Calculated properties

At the LC-ωPBE-D3(BJ)/SMD//B3LYP-D4 level, the Hf-O bond of Hf(OH)3-OTi(OH)3 (model cluster of doped or mixed HfO2) cleaved in water by HF (microsolvated by 3 additional H2O, etchant at 1 M, associative route (new group binds the metal first), not the lowest identified) (remark: this method missed its lab check; the metal has fewer neighbors than in many solids, so may react far more easily than its film; the metal may hold too few waters; ωB97M-V's barriers on metals are below measured ones; forms with a further bridge, which can be much lower, were left out) shows a free energy of activation ΔG_act (25 °C, max. rise from reactants or any prior minimum) of 73.6 kJ mol⁻¹.
At the PBE0-D3(BJ)/SMD//B3LYP-D4 level, H3PO4-mediated Al–Sb bond scission in the AlSb model cluster Al(OH)2(H2O)-SbH2 in water (microsolvated by 3 additional H2O, etchant at 1 M, associative route (new group binds the metal first), not the lowest identified) (remark: this method missed its lab check; the metal has fewer neighbors than in many solids, so may react far more easily than its film; the metal may hold too few waters; ωB97M-V's barriers on metals are below measured ones) shows a free energy of activation ΔG_act (25 °C, max. rise from reactants or any prior minimum) of 53.4 kJ mol⁻¹.
According to ωB97M-V/C-PCM//B3LYP-D4, the aqueous-phase oxidation of GaCl2(H2O)-SbH2 (a model cluster for GaSb) with Br2 at the Ga-Sb bond (with 3 extra water molecules treated explicitly, 1 mol L⁻¹ etchant, oxidation via a multistep mechanism) (remark: this method missed its lab check; a deeper minimum may come first, from which it would be higher; rough, as its top isn't a saddle; the metal has fewer neighbors than in many solids, so may react far more easily than its film; the metal may hold too few waters; ωB97M-V's barriers on metals are below measured ones) has a free energy of activation ΔG_act (25 °C, max. rise from reactants or any prior minimum) of 4.8 kJ mol⁻¹ and a lg(k/s⁻¹) per bond from Eyring theory at 25 °C and c(etchant) = 1 mol/L of 12.0.
According to PBE0-D3(BJ)/SMD//B3LYP-D4, Si-H bond oxidation by H2O2 in aqueous solution (Si cluster model SiH(SiH3)F-H) (with 3 extra water molecules treated explicitly, 1 mol L⁻¹ etchant, oxidation via a multistep mechanism) (remark: this method missed its lab check) has a free energy of activation ΔG_act (25 °C, max. rise from reactants or any prior minimum) of 90.4 kJ mol⁻¹ and a lg(k/s⁻¹) per bond from Eyring theory at 25 °C and c(etchant) = 1 mol/L of -3.0.
According to ωB97M-V/SMD//B3LYP-D4, GeH(SiH3)(OH)-SiH3 + NH4⁺/F⁻ (aqueous Ge–Si cleavage, SiGe cluster model) (microsolvated by 3 additional waters, 1 M etchant with its components preassociated, direct no-adduct channel other than the lowest identified) (remark: this method missed its lab check; ωB97M-V's barriers for Ge and SiGe are far above those from measured etch rates) has a free energy of activation ΔG_act (25 °C, max. rise from reactants or any prior minimum) of 147.2 kJ mol⁻¹.
At the r²SCAN-D4/SMD//B3LYP-D4 level, H3PO4-mediated Ti–O bond scission in the TiO2 model cluster Ti(OH)3-OTi(OH)3 in water (1 further explicit water, etchant at 1 mol/L, an alternative to the lowest path found, a path on which the metal first binds the new group) (remark: this method missed its lab check; the metal has fewer neighbors than in many solids, so may react far more easily than its film; the metal may hold too few waters; ωB97M-V's barriers on metals are below measured ones; forms with a further bridge, which can be much lower, were left out) shows a free energy of activation ΔG_act (25 °C, max. rise from reactants or any prior minimum) of 49.6 kJ mol⁻¹.
According to PBE0-D3(BJ)/SMD//B3LYP-D4, the breaking of the Si-N bond in a cluster model of SiCN, SiF3-NHCH3, on reaction with HF2⁻ in the aqueous phase (associative pathway, 3 additional explicit waters, etchant concentration 1 mol/L) (remark: this method missed its lab check; ωB97M-V's Si-N barriers are far below those from measured etch rates) has a free energy of activation ΔG_act (25 °C, max. rise from reactants or any prior minimum) of 59.7 kJ mol⁻¹ and a lg(k/s⁻¹) per bond from Eyring theory at 25 °C and c(etchant) = 1 mol/L of 2.3.
According to ωB97M-V/C-PCM//B3LYP-D4, H3PO4-mediated In–As bond scission in the InAs model cluster InCl2(H2O)-AsH2 in water (3 additional explicit water molecules, 1 M etchant, pathway in which the metal first binds the incoming group) (remark: this method missed its lab check; the metal has fewer neighbors than in many solids, so may react far more easily than its film; the metal may hold too few waters; ωB97M-V's barriers on metals are below measured ones) has a free energy of activation ΔG_act (25 °C, max. rise from reactants or any prior minimum) of 65.2 kJ mol⁻¹ and a lg(k/s⁻¹) per bond from Eyring theory at 25 °C and c(etchant) = 1 mol/L of 1.4.
According to PBE0-D3(BJ)/SMD//B3LYP-D4, Si–Si scission by NH2O⁻(aq) at SiH2-Si in a Si(100) cluster model (edge site, H-terminated Si10 cage) (associative pathway, 3 additional explicit waters, etchant concentration 1 mol/L) (remark: this method missed its lab check) has a free energy of activation ΔG_act (25 °C, max. rise from reactants or any prior minimum) of 59.2 kJ mol⁻¹ and a lg(k/s⁻¹) per bond from Eyring theory at 25 °C and c(etchant) = 1 mol/L of 2.4.
At the ωB97M-V/C-PCM//B3LYP-D4 level, the breaking of the Si-Ge bond in a cluster model of SiGe, Si(GeH3)(OH)2-GeH3, on reaction with OH⁻ in the aqueous phase (1 explicit waters beyond the reactants, c(etchant) = 1 mol/L, associative) (remark: this method missed its lab check; with so few waters the barrier may be far off; ωB97M-V's barriers for Ge and SiGe are far above those from measured etch rates) shows a free energy of activation ΔG_act (25 °C, max. rise from reactants or any prior minimum) of 50.7 kJ mol⁻¹ and a lg(k/s⁻¹) per bond from Eyring theory at 25 °C and c(etchant) = 1 mol/L of 3.9.
At the ωB97M-V/C-PCM//B3LYP-D4 level, the aqueous cleavage of the Si-O bond of Si(OH)3-OSO2OH (a cluster model of SiO2 in sulfuric acid) by H3PO4 with H3O⁺ (with 3 extra water molecules treated explicitly, 1 mol L⁻¹ preassembled etchant, via an associative pathway) (remark: this method missed its lab check) shows a free energy of activation ΔG_act (25 °C, max. rise from reactants or any prior minimum) of 44.4 kJ mol⁻¹ and a log10 of the per-bond transition state theory rate in s⁻¹ at 25 °C with 1 M preformed etchant complex of 5.0.
At the LC-ωPBE-D3(BJ)/SMD//B3LYP-D4 level, aqueous-phase OH⁻ attack cleaving the Sn–N linkage of the Sn(OH)3-NHSn(OH)3 cluster representing an oxidized tin nitride surface (explicit solvation by 3 extra waters, 1 molar etchant, hydrolytic mechanism) (remark: this method missed its lab check; the metal has fewer neighbors than in many solids, so may react far more easily than its film; the metal may hold too few waters; ωB97M-V's barriers on metals are below measured ones; forms with a further bridge, which can be much lower, were left out) shows a free energy of activation ΔG_act (25 °C, max. rise from reactants or any prior minimum) of 65.4 kJ mol⁻¹ and a lg(k/s⁻¹) per bond from Eyring theory at 25 °C and c(etchant) = 1 mol/L of 1.3.
According to ωB97M-V/SMD//B3LYP-D4, Ge-Ge bond breaking by HF in aqueous germanium etching (cluster model Ge(OH)2F-GeH3) (associative pathway, 3 additional explicit waters, etchant concentration 1 mol/L) (remark: this method missed its lab check; ωB97M-V's barriers for Ge and SiGe are far above those from measured etch rates) has a free energy of activation ΔG_act (25 °C, max. rise from reactants or any prior minimum) of 175.3 kJ mol⁻¹, a lg(k/s⁻¹) per bond from Eyring theory at 25 °C and c(etchant) = 1 mol/L of -17.9 and an Eyring log(k2/M⁻¹ s⁻¹) per bond at 25 °C and infinite dilution of -17.9.
According to DLPNO-CCSD(T)/CBS//B3LYP-D4 plus ωB97M-V/SMD solvation, the cleavage of the Si-N bond in Si(NH2)(OH)2-NH2 (Si3N4 cluster model) by aqueous HF in the presence of HCl (with 3 extra water molecules treated explicitly, 1 mol L⁻¹ preassembled etchant, via an associative pathway) (remark: this method missed its lab check; ωB97M-V's Si-N barriers are far below those from measured etch rates) has a free energy of activation ΔG_act (25 °C, max. rise from reactants or any prior minimum) of 42.7 kJ mol⁻¹ and a log10 of the per-bond transition state theory rate in s⁻¹ at 25 °C with 1 M preformed etchant complex of 5.3.
At the DLPNO-CCSD(T)/CBS//B3LYP-D4 plus ωB97M-V/SMD solvation level, the aqueous cleavage of the Si-O bond of Si(OH)3-OH by acid hydrolysis with H3O⁺ (no further explicit waters, etchant at 1 mol/L, associative path) (remark: this method missed its lab check; with so few waters the barrier may be far off) shows a free energy of activation ΔG_act (25 °C, max. rise from reactants or any prior minimum) of 48.2 kJ mol⁻¹ and a lg(k/s⁻¹) per bond from Eyring theory at 25 °C and c(etchant) = 1 mol/L of 4.4.
At the LC-ωPBE-D3(BJ)/SMD//B3LYP-D4 level, the aqueous oxidation of the Ge-Si bond of GeH2-Si on an edge of a ten-atom cage cut from silicon and capped with H, as on a (100) face, with Si elsewhere (a cluster model of SiGe) by peracetic acid (3 further explicit waters, etchant at 1 mol/L, multistep oxidation) (remark: this method missed its lab check; ωB97M-V's barriers for Ge and SiGe are far above those from measured etch rates) shows a free energy of activation ΔG_act (25 °C, max. rise from reactants or any prior minimum) of 131.7 kJ mol⁻¹ and a lg(k/s⁻¹) per bond from Eyring theory at 25 °C and c(etchant) = 1 mol/L of -10.3.
According to ωB97M-V/SMD//B3LYP-D4, the cleavage of the Ga–O bond by aqueous F⁻ in the Ga(OH)2(H2O)-OGa(OH)2(H2O) cluster model of Ga2O3 (3 additional explicit water molecules, 1 M etchant, pathway in which the metal first binds the incoming group) (remark: this method missed its lab check; the metal has fewer neighbors than in many solids, so may react far more easily than its film; the metal may hold too few waters; ωB97M-V's barriers on metals are below measured ones; forms with a further bridge, which can be much lower, were left out) has a free energy of activation ΔG_act (25 °C, max. rise from reactants or any prior minimum) of 24.6 kJ mol⁻¹ and a lg(k/s⁻¹) per bond from Eyring theory at 25 °C and c(etchant) = 1 mol/L of 8.5.
At the ωB97M-V/SMD//B3LYP-D4 level, germanium–fluorine bond cleavage in Ge(OH)3-F by HF under aqueous conditions (3 additional explicit H₂O, etchant at 1 mol L⁻¹, alternative pathway (associative) rather than the lowest found) (remark: this method missed its lab check) shows a free energy of activation ΔG_act (25 °C, max. rise from reactants or any prior minimum) of 38.2 kJ mol⁻¹.
At the r²SCAN-D4/SMD//B3LYP-D4 level, the breaking of the Zr-O bond in a cluster model of ZrO2, Zr(OH)3-OZr(OH)3, on reaction with HF2⁻ in the aqueous phase (6 additional explicit water molecules, 1 M etchant, pathway in which the metal first binds the incoming group) (remark: this method missed its lab check; the metal has fewer neighbors than in many solids, so may react far more easily than its film; the metal may hold too few waters; ωB97M-V's barriers on metals are below measured ones; forms with a further bridge, which can be much lower, were left out) shows a free energy of activation ΔG_act (25 °C, max. rise from reactants or any prior minimum) of 51.9 kJ mol⁻¹ and a lg(k/s⁻¹) per bond from Eyring theory at 25 °C and c(etchant) = 1 mol/L of 3.7.
At the PBE0-D3(BJ)/SMD//B3LYP-D4 level, Si-N bond breaking by aqueous N(CH3)4⁺/OH⁻ etchant in the Si nitride model cluster Si(NH2)(OH)2-NH2 (with 3 extra water molecules treated explicitly, 1 mol L⁻¹ preassembled etchant, via an associative pathway) (remark: this method missed its lab check; ωB97M-V's Si-N barriers are far below those from measured etch rates) shows a free energy of activation ΔG_act (25 °C, max. rise from reactants or any prior minimum) of 61.8 kJ mol⁻¹ and a log10 of the per-bond transition state theory rate in s⁻¹ at 25 °C with 1 M preformed etchant complex of 2.0.
At the ωB97M-V/C-PCM//B3LYP-D4 level, Zr–O bond cleavage by HF in the zirconium silicate cluster model ZrF3-OSi(OH)3 in aqueous solution (3 additional explicit water molecules, 1 M etchant, pathway in which the metal first binds the incoming group) (remark: this method missed its lab check; the metal has fewer neighbors than in many solids, so may react far more easily than its film; the metal may hold too few waters; ωB97M-V's barriers on metals are below measured ones; forms with a further bridge, which can be much lower, were left out) shows a free energy of activation ΔG_act (25 °C, max. rise from reactants or any prior minimum) of 24.5 kJ mol⁻¹ and a lg(k/s⁻¹) per bond from Eyring theory at 25 °C and c(etchant) = 1 mol/L of 8.5.
According to LC-ωPBE-D3(BJ)/SMD//B3LYP-D4, the scission of the Si-N bond of SiF3-NHSi(NH2)3 (a Si3N4 model cluster) by OH⁻ in aqueous solution (associative pathway, 3 additional explicit waters, etchant concentration 1 mol/L) (remark: this method missed its lab check; ωB97M-V's Si-N barriers are far below those from measured etch rates) has a free energy of activation ΔG_act (25 °C, max. rise from reactants or any prior minimum) of 57.7 kJ mol⁻¹ and a lg(k/s⁻¹) per bond from Eyring theory at 25 °C and c(etchant) = 1 mol/L of 2.7.
According to ωB97M-V/C-PCM//B3LYP-D4, Zr–O bond cleavage in Zr(OH)3-OZr(OH)3 (a cluster model of ZrO2) by aqueous NH2OH attacking through its O atom (3 additional explicit water molecules, 1 M etchant, pathway in which the metal first binds the incoming group) (remark: this method missed its lab check; the metal has fewer neighbors than in many solids, so may react far more easily than its film; the metal may hold too few waters; ωB97M-V's barriers on metals are below measured ones; forms with a further bridge, which can be much lower, were left out) has a free energy of activation ΔG_act (25 °C, max. rise from reactants or any prior minimum) of 65.1 kJ mol⁻¹ and a lg(k/s⁻¹) per bond from Eyring theory at 25 °C and c(etchant) = 1 mol/L of 1.4.
At the ωB97M-V/C-PCM//B3LYP-D4 level, Ge(OH)–OGeOH + H3O⁺(aq) (Ge–O acid hydrolysis, GeO cluster model) (associative pathway, 3 additional explicit waters, etchant concentration 1 mol/L) (remark: this method missed its lab check) shows a free energy of activation ΔG_act (25 °C, max. rise from reactants or any prior minimum) of 33.9 kJ mol⁻¹ and a lg(k/s⁻¹) per bond from Eyring theory at 25 °C and c(etchant) = 1 mol/L of 6.9.
At the ωB97M-V/SMD//B3LYP-D4 level, scission of the Sn-O linkage in Sn(OH)3-OGa(OH)2(H2O), a cluster model for an oxide containing In, Ga, Zn or Sn such as IGZO or ITO, by H3PO4 in water (3 additional explicit water molecules, 1 M etchant, pathway in which the metal first binds the incoming group) (remark: this method missed its lab check; a lower path may exist; the metal has fewer neighbors than in many solids, so may react far more easily than its film; the metal may hold too few waters; ωB97M-V's barriers on metals are below measured ones; forms with a further bridge, which can be much lower, were left out) shows a free energy of activation ΔG_act (25 °C, max. rise from reactants or any prior minimum) of 68.2 kJ mol⁻¹ and a lg(k/s⁻¹) per bond from Eyring theory at 25 °C and c(etchant) = 1 mol/L of 0.8.
At the r²SCAN-D4/SMD//B3LYP-D4 level, the aqueous oxidation of the Si-Si bond of Si(BH3⁻)(SiH3)(OH)-SiH3 (a cluster model of silicon with boron) by H2O2 (3 further explicit waters, etchant at 1 mol/L, a second alternative to the lowest path found, multistep oxidation) (remark: this method missed its lab check; rough, as a constrained structure stands in for a saddle) shows a free energy of activation ΔG_act (25 °C, max. rise from reactants or any prior minimum) of 84.8 kJ mol⁻¹.
At the ωB97M-V/SMD//B3LYP-D4 level, HF attack on a Ge(OH)3-OSiH3 cluster representing oxidized SiGe with Ge–O bond rupture in aqueous medium (no added explicit water, 1 mol L⁻¹ etchant, alternative associative mechanism to the lowest-lying path found) (remark: this method missed its lab check) shows a free energy of activation ΔG_act (25 °C, max. rise from reactants or any prior minimum) of 85.4 kJ mol⁻¹.
At the DLPNO-CCSD(T)/CBS//B3LYP-D4 plus ωB97M-V/SMD solvation level, the oxidation of the Si–H bond in SiH(OH)2-H by H2O2 in aqueous solution (extra explicit H2O: 3, etchant: 1 mol/L, path: alternative to lowest found, mechanism: multistep oxidation) (remark: this method missed its lab check) shows a free energy of activation ΔG_act (25 °C, max. rise from reactants or any prior minimum) of 125.4 kJ mol⁻¹.
According to r²SCAN-D4/SMD//B3LYP-D4, the aqueous cleavage of the Si-N bond of Si(OSiH3)2(NH2)-NHSiH3 (a cluster model of silicon oxynitride) by HO2⁻ (keeping its O-O bond) (associative pathway, 3 additional explicit waters, etchant concentration 1 mol/L) (remark: this method missed its lab check; probably overstates the barrier, as another protonated group would leave first; ωB97M-V's Si-N barriers are far below those from measured etch rates) has a maximum Gibbs energy rise from the reactants or any on- or off-path minimum to a later transition state at 25 °C of 42.3 kJ mol⁻¹ and a lg(k/s⁻¹) per bond from Eyring theory at 25 °C and c(etchant) = 1 mol/L of 5.4.
At the LC-ωPBE-D3(BJ)/SMD//B3LYP-D4 level, H3PO4-mediated Si–N bond scission in the SiCN model cluster SiF3-N(CH3)2 in water (3 additional explicit H₂O, etchant at 1 mol L⁻¹, alternative pathway (associative) rather than the lowest found) (remark: this method missed its lab check; ωB97M-V's Si-N barriers are far below those from measured etch rates) shows a free energy of activation ΔG_act (25 °C, max. rise from reactants or any prior minimum) of 85.2 kJ mol⁻¹.
According to ωB97M-V/SMD//B3LYP-D4, HF-mediated Ga–N bond scission in the GaN model cluster GaCl2(H2O)-NHGa(OH)2(H2O) in water (3 additional explicit water molecules, 1 M etchant, pathway in which the metal first binds the incoming group) (remark: this method missed its lab check; the metal has fewer neighbors than in many solids, so may react far more easily than its film; the metal may hold too few waters; ωB97M-V's barriers on metals are below measured ones; forms with a further bridge, which can be much lower, were left out) has a free energy of activation ΔG_act (25 °C, max. rise from reactants or any prior minimum) of 56.9 kJ mol⁻¹ and a lg(k/s⁻¹) per bond from Eyring theory at 25 °C and c(etchant) = 1 mol/L of 2.8.
According to LC-ωPBE-D3(BJ)/SMD//B3LYP-D4, Ge-Si bond oxidation in an aqueous medium with HO2⁻ as the oxidant (SiGe represented by a Ge(SiH3)(OH)F-SiH3 cluster) (extra explicit H2O: 3, etchant: 1 mol/L, path: alternative to lowest found, mechanism: multistep oxidation) (remark: this method missed its lab check; rough, as a constrained structure stands in for a saddle; ωB97M-V's barriers for Ge and SiGe are far above those from measured etch rates) has a free energy of activation ΔG_act (25 °C, max. rise from reactants or any prior minimum) of 59.5 kJ mol⁻¹.